Calculated properties

r²SCAN+rVV10 predicts that a perovskite cell of 8 BaTiO3 units with co-substitution of 6 Ba by Sr and 6 Ti by Hf (one SQS realization, σ = 0, space group Cc) (remark: not checked against measurements) has an average bond length at the Ti sites of 1.952 Å, a minimum bond length around Ti of 1.840 Å, a CN_eff(Ti) of 5.4, a maximum displacement d_max of Ti from its ideal site of 0.15 Å and a maximum displacement d_max of O from its ideal site of 0.48 Å.
r²SCAN+rVV10 predicts that polar o-HfO2 co-doped on the cation sublattice with Si (3.12%) and Ti (3.12%) (zero stress, one Hf30SiTiO64 special quasirandom structure (SQS)) has a d_mean(Ti), bond length of 1.997 Å.
r²SCAN+rVV10 gives rutile-phase TiO2 containing 1 Er in place of Ti and 1 F in place of O per 16 formula units (most stable ordering identified (Cm), optimized at zero stress) (remark: not checked against measurements; the rutile cell can't hold a distortion that may lower it) an average bond length at the Ti sites of 1.953 Å, a minimum bond length around Ti of 1.806 Å, a CN_eff(Ti) of 5.9, a maximum displacement d_max of Ti from its ideal site of 0.21 Å, an average bond length at the Er sites of 2.154 Å and a minimum bond length around Er of 2.121 Å.